DFT results

According to r2SCAN+rVV10, the (001) surface of α-PbO2-type (Pbcn) TiO2 (with water at a chemical potential of -1.0 eV from a free molecule's energy at 0 K, lowest termination found) (remark: not checked against measurements) has a surface water coverage of 6.0 H2O per nm².